Relaxed structures from a DFT study of these cases:
- an O vacancy with added H near the interface of Hf0.5Zr0.5O2/SiO2 on Si(001)
- an O vacancy near the interface of Hf0.5Zr0.5O2/SiO2 on Si(001)

They can include metastable forms and reference structures, such as a clean host or a free molecule. Learned potentials proposed many of the starting structures, and made any amorphous part.

A periodic cell (H5Hf17O129Si122Zr16, net moment 1 μB), relaxed in r2SCAN:
289
Lattice="10.8885 0 0 0 10.8885 0 1.0861 -0.355 38.0228" pbc="T T T"
O 2.9 2.727 0.15
O 8.367 8.103 0.21
Si 4.07 3.864 0.281
Si 9.501 9.27 0.263
Si 1.633 1.736 0.428
Si 2.048 7.052 0.369
Si 4.158 9.383 0.416
Si 7.242 6.97 0.512
Si 7.552 1.806 0.572
Si 9.237 3.584 0.609
Si 0.299 8.162 1.543
Si 2.886 0.055 1.613
Si 8.54 0.03 1.717
Si 5.727 2.803 1.657
Si 3.08 5.474 1.722
Si 8.369 5.391 1.806
Si 5.69 8.207 1.758
Si 0.157 2.778 1.869
Si 4.337 1.386 2.978
Si 9.852 6.803 3.003
Si 1.597 9.537 3.005
Si 1.627 4.167 3.083
Si 4.404 6.809 3.136
Si 7.101 9.583 3.059
Si 9.846 1.3 3.202
Si 6.991 4.112 3.171
Si 5.704 0.045 4.394
Si 3.005 2.749 4.386
Si 2.986 8.202 4.397
Si 8.481 8.18 4.381
Si 0.333 -0.039 4.502
Si 8.421 2.718 4.454
Si 0.289 5.506 4.453
Si 5.719 5.482 4.546
Si 1.689 1.382 5.802
Si 7.061 1.374 5.8
Si 4.334 4.091 5.816
Si 9.814 4.102 5.789
Si 7.14 6.848 5.82
Si 1.651 6.858 5.798
Si 9.821 9.509 5.811
Si 4.368 9.555 5.775
Si 8.454 0.014 7.13
Si 0.304 2.744 7.148
Si 3.043 0.033 7.177
Si 5.728 2.748 7.16
Si 3.001 5.488 7.15
Si 8.483 5.465 7.183
Si 0.3 8.177 7.184
Si 5.753 8.211 7.154
Si 4.409 1.395 8.546
Si 9.815 1.374 8.498
Si 1.657 4.131 8.51
Si 7.101 4.094 8.526
Si 4.393 6.823 8.51
Si 1.674 9.541 8.526
Si 7.13 9.562 8.523
Si 9.845 6.822 8.558
Si 5.806 0.049 9.887
Si 11.164 -0.003 9.854
Si 8.46 2.724 9.886
Si 3.055 2.809 9.86
Si 0.312 5.458 9.912
Si 5.758 5.471 9.884
Si 3.061 8.191 9.888
Si 8.481 8.2 9.901
Si 1.662 1.408 11.1
Si 9.798 4.103 11.242
Si 7.115 6.834 11.248
Si 4.485 9.549 11.216
Si 7.145 1.371 11.322
Si 4.428 4.131 11.293
Si 1.692 6.828 11.252
Si 9.827 9.552 11.301
Si 3.089 0.105 12.393
Si 11.177 2.68 12.492
Si 3.085 5.533 12.643
Si 8.458 5.489 12.626
Si 11.224 8.181 12.623
Si 8.463 -0.024 12.739
Si 5.804 2.769 12.675
Si 5.839 8.213 12.66
Si 1.807 9.626 13.746
Si 1.67 4.047 13.776
Si 4.419 1.323 13.908
Si 9.892 1.35 13.995
Si 9.862 6.819 14.009
Si 7.127 4.152 14.081
Si 4.403 6.954 14.051
Si 7.191 9.475 14.223
Si 2.776 2.485 15.086
Si 11.069 5.177 15.135
Si 0.686 0.18 15.171
Si 3.491 8.851 15.179
Si 5.286 10.452 15.219
Si 8.826 2.999 15.271
Si 5.958 5.806 15.36
O 1.701 1.378 15.637
Si 8.409 7.814 15.617
O 9.968 4.092 15.772
O 7.176 6.773 15.877
H 0.951 5.817 16.223
O 3.273 3.228 16.446
O 11.34 10.201 16.549
H 5.488 0.002 16.63
O 8.232 2.29 16.622
O 5.119 5.455 16.72
O 2.816 8.839 16.693
O 9.093 7.978 17.128
Si 1.489 9.344 17.482
O 0.723 8.006 17.94
Si 2.77 3.302 17.975
O 6.747 3.939 17.997
Si 7.922 2.841 18.113
O 1.254 3.953 18.053
Si 5.398 4.816 18.172
O 10.213 5.802 18.166
Si 10.142 7.427 18.265
O 2.666 1.844 18.621
O 9.382 3.388 18.673
O 3.992 4.133 18.68
Si 10.694 4.353 18.676
O 1.932 10.217 18.765
O 7.25 1.709 19.018
O 5.813 5.906 19.297
Si 1.979 0.735 19.571
O 9.852 7.817 19.821
O 11.349 1.21 19.927
O 6.413 10.22 19.901
Si 7.313 0.655 20.245
O 8.914 0.35 20.332
O 11.046 4.43 20.305
H 1.036 4.734 20.582
Si 6.351 5.679 20.813
O 2.835 0.608 20.912
Si 10.178 1.055 21.025
O 7.783 4.96 20.996
Hf 5.618 9.141 21.326
O 6.485 7.211 21.396
Si 10.217 7.269 21.364
O 6.796 1.241 21.646
O 5.213 4.782 21.561
O 2.765 5.832 21.587
O 3.765 8.277 21.591
O 1.011 7.82 21.782
O 9.899 2.448 21.864
Zr 9.532 4.62 21.974
O 2.956 3.25 22.168
Si 3.747 4.648 22.189
Si 2.568 7.351 22.172
O 10.592 0.146 22.309
O 9.531 8.346 22.431
O 4.739 10.515 22.629
O 7.046 9.468 22.687
Hf 3.094 1.092 22.796
O 11.283 4.905 23.13
Zr 7.501 7.504 23.319
O 2.172 10.013 23.293
Zr 11.165 9.339 23.401
Hf 6.469 0.623 23.545
O 1.403 1.915 23.514
O 4.848 1.959 23.707
O 3.717 4.901 23.82
O 2.774 7.457 23.819
Hf 10.256 1.674 23.891
O 6.776 5.398 23.937
O 8.23 1.731 23.966
O 9.039 4.255 24.011
O 5.479 7.688 24.02
Hf 1.785 3.869 24.171
Zr 4.02 9.243 24.16
O 10.512 -0.148 24.817
Zr 10.189 5.884 24.843
O 11.198 7.775 24.752
Zr 7.4 3.514 24.968
Hf 5.127 5.93 25.011
O 8.548 7.451 24.977
O 5.88 10.093 25.018
O 3.427 0.339 25.093
O 10.973 3.041 25.287
O 1.205 5.432 25.534
O 6.513 1.57 25.61
Zr 4.472 2.152 25.774
O 5.501 3.999 25.793
O 2.647 3.017 25.86
Hf 1.947 7.281 26.007
O 3.466 8.737 26.062
O 3.641 6.074 26.444
O 6.549 6.319 26.512
O 8.501 9.737 26.593
O 9.618 5.955 26.742
Zr 6.652 10.62 26.808
O 7.864 3.695 26.907
O 1.074 9.118 26.924
Hf 10.374 10.474 26.886
O 1.341 0.797 26.988
Hf 8.166 7.58 26.979
Zr 2.873 10.455 26.98
O 9.83 1.502 27.105
Hf 0.831 2.735 27.17
O 4.621 0.762 27.39
O 6.419 8.766 27.69
Zr 6.423 4.879 27.959
O 1.749 6.85 28.064
O 9.819 7.888 28.202
O 7.192 1.095 28.268
O 2.185 3.724 28.34
O 10.297 3.904 28.281
O 4.852 3.541 28.362
Hf 8.765 2.501 28.451
Zr 3.236 5.478 28.455
O 7.914 6.115 28.711
Hf 9.858 5.827 28.893
O 5.075 6.349 28.923
O 2.662 9.654 28.948
O 10.485 10.333 28.955
Zr 11.602 8.498 29.058
Zr 5.525 1.821 29.276
O 11.706 1.874 29.475
O 7.206 3.459 29.485
Hf 5.66 8.278 29.495
O 5.297 10.429 29.75
O 3.63 1.468 29.949
O 11.023 6.906 30.23
Hf 2.284 2.961 30.259
O 9.154 1.869 30.353
O 2.817 5.08 30.387
O 7.277 8.177 30.483
Hf 3.484 10.326 30.599
Zr 10.802 0.495 30.684
O 9.487 4.657 30.839
O 4.302 8.44 30.991
O 11.731 9.358 30.977
O 5.775 2.482 31.325
Zr 7.848 3.234 31.496
O 1.905 0.843 31.711
O 0.999 3.681 31.735
Si 7.646 8.415 32.035
O 3.456 3.372 32.127
Si 10.525 4.492 32.059
O 7.029 4.955 32.177
Hf 11.11 7.853 32.233
O 9.116 7.87 32.287
O 9.822 0.134 32.418
O 2.339 7.211 32.358
O 7.408 9.97 32.393
Zr 2.467 5.179 32.531
Si 4.773 2.593 32.607
O 11.163 5.808 32.73
O 7.727 1.716 32.762
O 3.166 9.835 32.8
O 6.454 7.614 32.891
Si 8.339 0.254 33.041
O 4.21 1.124 33.019
Si 2.703 0.472 33.098
O 4.69 5.954 33.053
Hf 4.009 7.954 33.055
O 9.728 3.575 33.172
Si 6.337 5.955 33.208
O 5.395 3.321 33.931
O 11.168 8.708 34.023
O 1.895 0.775 34.431
O 2.397 5.209 34.504
O 7.158 5.841 34.619
O 8.19 0.055 34.661
Si 9.958 3.433 34.828
O 3.367 7.63 34.915
O 11.484 2.882 35.179
O 9.234 7.468 35.344
O 8.77 2.499 35.364
O 3.458 2.563 35.435
O 9.609 4.907 35.383
Si 1.936 1.959 35.548
Si 5.086 2.816 35.466
Si 2.41 6.457 35.535
Si 10.734 8.135 35.457
O 6.169 1.589 35.636
Si 8.464 6.06 35.575
Si 7.777 1.246 35.672
O 11.79 6.97 35.842
O 5.436 3.837 36.695
O 10.812 9.235 36.685
O 1.875 1.277 37.021
O 2.874 5.902 36.995
O 7.869 6.002 37.088
O 8.144 0.79 37.171
H 5.898 9.596 37.23
H 10.816 3.666 37.31
O 4.171 7.885 37.958

A periodic cell (H5Hf17O129Si122Zr16, net moment 1 μB), relaxed in r2SCAN:
289
Lattice="10.8885 0 0 0 10.8885 0 1.0861 -0.355 38.0228" pbc="T T T"
O 2.898 2.734 0.147
O 8.365 8.109 0.208
Si 4.068 3.87 0.288
Si 9.498 9.276 0.271
Si 1.633 1.741 0.433
Si 2.046 7.057 0.381
Si 4.154 9.388 0.418
Si 7.242 6.975 0.516
Si 7.55 1.811 0.58
Si 9.233 3.589 0.611
Si 0.295 8.167 1.548
Si 2.884 0.061 1.615
Si 8.537 0.035 1.722
Si 5.723 2.808 1.661
Si 3.079 5.478 1.728
Si 8.367 5.396 1.809
Si 5.686 8.212 1.758
Si 0.155 2.783 1.869
Si 4.332 1.391 2.98
Si 9.847 6.808 3.006
Si 1.593 9.544 3.006
Si 1.622 4.172 3.085
Si 4.402 6.815 3.139
Si 7.096 9.587 3.06
Si 9.843 1.306 3.204
Si 6.987 4.118 3.172
Si 5.698 0.049 4.393
Si 2.999 2.754 4.388
Si 2.981 8.207 4.396
Si 8.475 8.184 4.382
Si 0.328 -0.034 4.502
Si 8.416 2.722 4.452
Si 0.284 5.511 4.454
Si 5.715 5.487 4.547
Si 1.682 1.387 5.802
Si 7.055 1.38 5.797
Si 4.328 4.097 5.816
Si 9.807 4.107 5.786
Si 1.645 6.864 5.795
Si 7.134 6.853 5.82
Si 9.814 9.514 5.809
Si 4.361 9.561 5.773
Si 8.447 0.02 7.126
Si 0.296 2.749 7.145
Si 2.993 5.494 7.148
Si 3.036 0.038 7.174
Si 5.72 2.752 7.156
Si 8.476 5.469 7.179
Si 0.293 8.181 7.181
Si 5.745 8.216 7.151
Si 4.401 1.4 8.541
Si 9.807 1.379 8.495
Si 1.647 4.137 8.504
Si 7.091 4.099 8.521
Si 4.384 6.831 8.507
Si 1.667 9.546 8.521
Si 7.121 9.569 8.517
Si 9.838 6.825 8.552
Si 11.156 0.001 9.847
Si 3.044 2.814 9.85
Si 5.795 0.052 9.883
Si 8.45 2.73 9.88
Si 0.305 5.463 9.908
Si 5.746 5.476 9.877
Si 3.052 8.199 9.886
Si 8.472 8.204 9.889
Si 1.654 1.412 11.091
Si 9.788 4.108 11.234
Si 1.684 6.833 11.248
Si 7.104 6.842 11.234
Si 4.473 9.558 11.217
Si 7.133 1.376 11.313
Si 4.411 4.138 11.282
Si 9.819 9.551 11.287
Si 3.08 0.12 12.396
Si 11.167 2.681 12.48
Si 3.072 5.538 12.641
Si 8.447 5.5 12.608
Si 11.214 8.184 12.615
Si 8.453 -0.026 12.719
Si 5.784 2.776 12.659
Si 5.826 8.214 12.653
Si 1.796 9.631 13.738
Si 1.651 4.053 13.765
Si 4.404 1.346 13.916
Si 9.88 1.345 13.972
Si 7.106 4.167 14.047
Si 9.849 6.822 13.998
Si 4.395 6.955 14.052
Si 7.179 9.481 14.203
Si 2.755 2.509 15.097
Si 11.037 5.165 15.126
Si 0.676 0.188 15.162
Si 8.783 2.987 15.219
Si 3.489 8.864 15.164
Si 5.281 10.465 15.204
Si 5.952 5.805 15.362
O 1.687 1.385 15.623
Si 8.392 7.827 15.592
O 9.924 4.075 15.715
O 7.168 6.78 15.872
H 0.924 5.791 16.215
O 8.125 2.261 16.532
O 3.213 3.262 16.463
O 11.338 10.216 16.547
H 5.488 -0.004 16.62
O 5.13 5.434 16.726
O 2.829 8.868 16.685
O 9.086 8.027 17.094
Si 1.491 9.351 17.466
O 0.73 7.996 17.884
Si 7.884 2.782 18.048
Si 2.681 3.341 17.989
O 6.626 3.793 18.029
O 1.168 3.953 18.052
O 10.145 5.807 18.077
Si 5.352 4.772 18.178
Si 10.144 7.416 18.192
O 9.322 3.37 18.526
O 2.621 1.862 18.616
O 3.916 4.17 18.69
Si 10.61 4.375 18.709
O 1.926 10.21 18.766
O 7.352 1.591 18.98
O 5.84 5.852 19.291
Si 1.961 0.739 19.556
O 9.896 7.824 19.768
O 11.315 1.164 19.924
O 6.427 10.17 19.9
Si 7.328 0.604 20.246
O 10.844 4.499 20.279
O 8.912 0.22 20.454
Si 6.373 5.651 20.808
O 2.822 0.629 20.904
O 7.819 4.984 21.037
Si 10.184 1.022 21.052
Si 10.313 7.261 21.274
Hf 5.613 9.126 21.331
O 6.465 7.195 21.393
O 6.791 1.214 21.631
O 5.24 4.759 21.575
O 2.82 5.87 21.62
O 3.753 8.318 21.587
H 9.095 9.233 21.743
O 1.02 7.864 21.788
O 9.899 2.409 21.884
Zr 9.656 4.627 21.874
O 2.999 3.256 22.203
Si 3.767 4.668 22.195
Si 2.585 7.37 22.179
O 9.508 8.501 22.244
O 10.626 0.117 22.336
O 4.755 10.523 22.639
O 7.058 9.423 22.689
Hf 3.138 1.146 22.764
O 11.3 4.896 23.161
O 2.227 10.079 23.323
Zr 7.403 7.4 23.366
Hf 6.488 0.613 23.547
O 1.432 1.917 23.518
Zr 11.296 9.396 23.468
O 4.891 1.964 23.726
O 3.727 4.921 23.835
O 2.745 7.523 23.825
Hf 10.276 1.714 23.905
O 8.248 1.682 23.981
O 9.056 4.206 24.03
O 6.781 5.405 23.959
O 5.442 7.655 24.052
Hf 1.812 3.875 24.183
Zr 4.052 9.272 24.201
O 11.178 7.791 24.726
O 10.572 -0.117 24.842
Zr 10.174 5.866 24.82
Zr 7.426 3.492 24.972
O 8.55 7.477 24.954
O 5.911 10.078 25.022
O 3.468 0.34 25.141
Hf 5.109 5.897 25.066
O 11.011 3.041 25.308
O 1.207 5.451 25.533
O 6.532 1.559 25.631
Zr 4.491 2.141 25.801
O 5.52 3.994 25.816
O 2.675 3.027 25.877
Hf 1.933 7.285 26.017
O 3.47 8.737 26.085
O 3.629 6.084 26.461
O 6.561 6.322 26.525
O 8.526 9.744 26.593
O 9.615 5.97 26.735
Zr 6.682 10.626 26.823
O 7.879 3.688 26.916
O 1.082 9.119 26.93
Hf 10.391 10.485 26.906
O 1.37 0.799 27.02
Hf 8.187 7.582 26.971
Zr 2.896 10.453 27.019
O 9.853 1.512 27.118
Hf 0.858 2.737 27.191
O 4.651 0.758 27.419
O 6.442 8.772 27.701
Zr 6.445 4.874 27.974
O 1.745 6.851 28.076
O 9.828 7.896 28.209
O 7.22 1.091 28.288
O 10.318 3.915 28.284
O 4.874 3.535 28.376
O 2.21 3.727 28.358
Hf 8.789 2.507 28.467
Zr 3.242 5.489 28.484
O 7.928 6.116 28.72
Hf 9.872 5.834 28.894
O 5.087 6.35 28.929
O 2.671 9.647 28.973
O 10.499 10.341 28.969
Zr 11.606 8.502 29.076
Zr 5.546 1.819 29.291
O 11.719 1.882 29.488
O 7.227 3.461 29.496
Hf 5.68 8.278 29.506
O 5.317 10.425 29.768
O 3.647 1.465 29.96
O 11.028 6.91 30.241
Hf 2.3 2.959 30.275
O 9.172 1.874 30.368
O 2.826 5.086 30.405
O 7.293 8.171 30.496
Hf 3.507 10.325 30.618
Zr 10.816 0.5 30.703
O 9.5 4.66 30.841
O 4.319 8.435 31
O 11.729 9.36 30.994
O 5.787 2.489 31.334
Zr 7.862 3.239 31.512
O 1.917 0.844 31.72
O 1.01 3.68 31.747
Si 7.656 8.413 32.05
O 3.466 3.373 32.138
Si 10.535 4.493 32.064
O 7.036 4.96 32.181
Hf 11.117 7.854 32.25
O 9.124 7.865 32.305
O 9.83 0.138 32.431
O 2.348 7.212 32.369
O 7.419 9.969 32.4
Si 4.784 2.596 32.617
Zr 2.475 5.18 32.551
O 11.173 5.807 32.739
O 7.732 1.715 32.767
O 3.179 9.836 32.807
O 6.459 7.615 32.902
O 4.223 1.123 33.023
Si 8.345 0.255 33.051
Si 2.715 0.474 33.107
O 4.697 5.952 33.064
Hf 4.019 7.953 33.068
O 9.73 3.577 33.172
Si 6.344 5.955 33.217
O 5.405 3.326 33.939
O 11.175 8.715 34.033
O 1.903 0.775 34.436
O 2.401 5.212 34.518
O 7.165 5.839 34.625
O 8.191 0.057 34.669
Si 9.961 3.434 34.831
O 3.374 7.631 34.925
O 11.488 2.882 35.176
O 9.239 7.471 35.347
O 8.771 2.501 35.364
O 3.462 2.567 35.433
O 9.616 4.91 35.383
Si 5.089 2.82 35.475
Si 2.413 6.462 35.549
Si 10.737 8.142 35.467
O 6.171 1.592 35.642
Si 1.94 1.962 35.552
Si 8.471 6.062 35.582
Si 7.779 1.249 35.68
O 11.793 6.976 35.848
O 5.438 3.843 36.7
O 10.813 9.242 36.692
O 1.876 1.281 37.023
O 2.873 5.903 37.006
O 7.873 6.003 37.092
O 8.147 0.794 37.177
H 5.892 9.599 37.228
H 10.808 3.666 37.309
O 4.165 7.891 37.961

A periodic cell (H5Hf17O129Si122Zr16, net moment 1 μB), relaxed in r2SCAN:
289
Lattice="10.8885 0 0 0 10.8885 0 1.0861 -0.355 38.0228" pbc="T T T"
O 2.89 2.738 0.147
O 8.355 8.115 0.203
Si 4.064 3.87 0.287
Si 9.494 9.276 0.266
Si 1.627 1.743 0.433
Si 2.039 7.057 0.378
Si 4.143 9.392 0.418
Si 7.236 6.978 0.513
Si 7.545 1.812 0.578
Si 9.225 3.593 0.611
Si 0.287 8.168 1.548
Si 2.874 0.064 1.619
Si 8.531 0.037 1.72
Si 5.716 2.807 1.661
Si 3.072 5.481 1.727
Si 8.358 5.4 1.81
Si 5.678 8.215 1.756
Si 0.147 2.786 1.868
Si 4.321 1.397 2.983
Si 9.836 6.814 3.009
Si 1.58 9.548 3.008
Si 1.611 4.178 3.085
Si 4.391 6.821 3.139
Si 7.085 9.593 3.059
Si 9.832 1.312 3.204
Si 6.976 4.123 3.172
Si 5.688 0.055 4.396
Si 2.986 2.761 4.39
Si 2.969 8.213 4.398
Si 8.462 8.191 4.385
Si 0.315 -0.027 4.504
Si 8.404 2.729 4.453
Si 0.272 5.517 4.456
Si 5.702 5.494 4.548
Si 1.667 1.396 5.805
Si 7.041 1.389 5.8
Si 4.313 4.107 5.818
Si 9.793 4.115 5.79
Si 1.631 6.873 5.799
Si 7.119 6.861 5.822
Si 9.799 9.524 5.813
Si 4.347 9.569 5.776
Si 8.432 0.031 7.131
Si 0.28 2.758 7.149
Si 3.021 0.047 7.178
Si 5.705 2.763 7.16
Si 2.979 5.504 7.153
Si 8.461 5.478 7.184
Si 0.278 8.191 7.185
Si 5.729 8.225 7.156
Si 4.383 1.413 8.545
Si 9.789 1.392 8.502
Si 1.629 4.149 8.508
Si 7.073 4.111 8.526
Si 4.366 6.843 8.514
Si 1.648 9.558 8.527
Si 7.103 9.581 8.521
Si 9.82 6.837 8.557
Si 11.137 0.013 9.856
Si 5.777 0.067 9.887
Si 8.43 2.743 9.889
Si 3.024 2.825 9.856
Si 0.285 5.475 9.913
Si 5.729 5.488 9.885
Si 3.033 8.212 9.894
Si 8.454 8.218 9.894
Si 1.631 1.427 11.101
Si 9.766 4.125 11.242
Si 7.085 6.859 11.241
Si 4.452 9.576 11.223
Si 7.111 1.389 11.323
Si 4.39 4.149 11.288
Si 1.661 6.848 11.255
Si 9.796 9.566 11.298
Si 3.06 0.137 12.405
Si 11.14 2.695 12.49
Si 3.049 5.55 12.644
Si 8.429 5.522 12.618
Si 11.19 8.199 12.626
Si 8.428 -0.012 12.734
Si 5.761 2.788 12.669
Si 5.807 8.234 12.657
Si 1.77 9.65 13.744
Si 1.623 4.069 13.772
Si 4.379 1.362 13.932
Si 9.851 1.363 13.99
Si 7.082 4.188 14.05
Si 9.827 6.843 14.019
Si 4.369 6.976 14.045
Si 7.153 9.495 14.222
Si 2.723 2.527 15.107
Si 11.016 5.183 15.142
Si 0.649 0.202 15.173
Si 8.755 3.014 15.233
Si 3.454 8.87 15.172
Si 5.248 10.474 15.221
Si 5.923 5.83 15.356
O 1.663 1.398 15.638
Si 8.369 7.842 15.624
O 9.901 4.095 15.73
O 7.141 6.793 15.883
H 0.906 5.801 16.235
O 8.081 2.311 16.548
O 3.166 3.299 16.467
H 5.456 0.005 16.637
O 11.309 10.22 16.551
O 5.075 5.471 16.708
O 2.778 8.843 16.685
O 9.048 8.033 17.132
Si 1.457 9.357 17.479
O 0.681 8.029 17.944
Si 2.655 3.366 18
O 6.615 3.899 18.036
Si 7.833 2.837 18.061
O 1.136 3.959 18.098
O 10.121 5.824 18.104
Si 5.307 4.835 18.169
Si 10.1 7.434 18.251
O 2.643 1.884 18.619
O 9.284 3.388 18.56
O 3.884 4.211 18.691
Si 10.575 4.393 18.741
O 1.926 10.237 18.752
O 7.231 1.661 18.969
O 5.75 5.941 19.28
Si 1.974 0.758 19.551
O 9.833 7.817 19.825
O 11.343 1.211 19.925
O 6.424 10.2 19.887
Si 7.315 0.647 20.216
O 8.913 0.348 20.341
O 10.795 4.524 20.317
Si 6.32 5.701 20.776
O 2.841 0.625 20.894
O 7.735 4.947 20.923
Si 10.181 1.056 21.021
Hf 5.635 9.132 21.309
O 6.51 7.215 21.392
Si 10.206 7.296 21.363
O 3.786 8.263 21.539
O 6.794 1.237 21.622
O 5.201 4.82 21.57
O 2.738 5.83 21.685
Zr 9.483 4.608 21.827
O 1.026 7.831 21.799
O 9.902 2.437 21.877
O 2.997 3.241 22.247
Si 3.759 4.653 22.229
Si 2.592 7.387 22.177
O 10.62 0.158 22.311
H 1.082 5.216 22.284
O 9.552 8.39 22.437
O 4.765 10.496 22.628
O 7.075 9.479 22.669
Hf 3.134 1.067 22.772
O 11.397 4.859 22.992
Zr 7.553 7.529 23.304
O 2.218 10.017 23.295
Zr 11.197 9.361 23.401
Hf 6.522 0.606 23.519
O 1.457 1.88 23.55
O 4.899 1.926 23.722
O 2.813 7.49 23.822
Hf 10.294 1.704 23.875
O 3.765 4.892 23.865
O 8.261 1.727 23.953
O 9.188 4.216 24.004
O 6.854 5.337 23.96
O 5.523 7.663 24.02
Zr 4.076 9.243 24.189
Hf 1.904 3.78 24.277
O 11.225 7.782 24.746
O 10.539 -0.13 24.819
Zr 10.18 5.911 24.844
Zr 7.483 3.512 24.957
Hf 5.199 5.909 25.027
O 8.566 7.462 24.988
O 5.936 10.084 25.018
O 3.484 0.31 25.124
O 11.062 3.023 25.316
O 1.229 5.433 25.447
O 6.587 1.556 25.629
Zr 4.573 2.109 25.785
O 5.569 3.978 25.819
O 2.737 2.99 25.911
Hf 1.988 7.268 25.987
O 3.515 8.713 26.083
O 3.673 6.046 26.433
O 6.587 6.315 26.526
O 8.55 9.723 26.608
O 9.647 5.946 26.725
Zr 6.71 10.611 26.814
O 7.922 3.69 26.911
O 1.118 9.101 26.922
Hf 10.425 10.464 26.877
O 1.388 0.774 27
Hf 8.195 7.579 26.997
Zr 2.922 10.434 26.996
O 9.874 1.49 27.126
Hf 0.862 2.701 27.225
O 4.686 0.731 27.404
O 6.459 8.761 27.702
Zr 6.461 4.851 27.957
O 1.774 6.824 28.044
O 9.858 7.866 28.206
O 7.236 1.078 28.288
O 10.333 3.897 28.291
O 4.892 3.518 28.372
O 2.219 3.717 28.351
Hf 8.796 2.49 28.461
Zr 3.272 5.47 28.456
O 7.953 6.099 28.709
Hf 9.895 5.816 28.905
O 5.109 6.338 28.92
O 2.705 9.625 28.958
O 10.529 10.317 28.954
Zr 11.642 8.484 29.058
Zr 5.561 1.799 29.293
O 0.856 1.864 29.466
O 7.241 3.448 29.492
Hf 5.683 8.267 29.503
O 5.33 10.42 29.774
O 3.657 1.454 29.949
O 11.064 6.894 30.232
Hf 2.32 2.956 30.27
O 9.198 1.867 30.361
O 2.852 5.073 30.389
O 7.301 8.159 30.486
Hf 3.513 10.314 30.613
Zr 10.834 0.483 30.686
O 9.515 4.66 30.84
O 4.331 8.428 31.001
O 11.764 9.348 30.979
O 5.801 2.476 31.333
Zr 7.878 3.229 31.506
O 1.929 0.838 31.712
O 1.024 3.676 31.733
Si 7.673 8.4 32.038
O 3.48 3.364 32.13
Si 10.552 4.49 32.061
O 7.049 4.947 32.177
Hf 11.138 7.849 32.24
O 9.144 7.854 32.281
O 9.847 0.116 32.413
O 2.365 7.207 32.365
O 7.436 9.955 32.394
Zr 2.495 5.176 32.539
Si 4.797 2.586 32.614
O 11.191 5.803 32.733
O 7.756 1.702 32.754
O 3.187 9.829 32.805
O 6.478 7.603 32.895
Si 8.365 0.241 33.042
O 4.231 1.116 33.02
Si 2.723 0.467 33.102
O 4.71 5.947 33.056
Hf 4.034 7.949 33.068
O 9.745 3.574 33.168
Si 6.357 5.945 33.211
O 5.414 3.319 33.936
O 11.18 8.71 34.024
O 1.909 0.772 34.429
O 2.417 5.206 34.508
O 7.173 5.829 34.62
O 8.209 0.051 34.661
Si 9.971 3.43 34.828
O 3.385 7.624 34.921
O 11.497 2.88 35.173
O 9.245 7.465 35.338
O 8.78 2.496 35.354
O 3.471 2.557 35.429
O 9.623 4.905 35.38
Si 1.947 1.957 35.548
Si 5.098 2.812 35.472
Si 2.422 6.454 35.542
Si 10.743 8.136 35.459
O 6.181 1.584 35.632
Si 8.477 6.057 35.579
Si 7.79 1.243 35.672
O 11.8 6.968 35.833
O 5.443 3.834 36.698
O 10.818 9.234 36.686
O 1.877 1.277 37.019
O 2.874 5.901 37.003
O 7.876 6.002 37.087
O 8.153 0.794 37.171
H 5.879 9.606 37.229
H 10.799 3.669 37.308
O 4.154 7.896 37.959
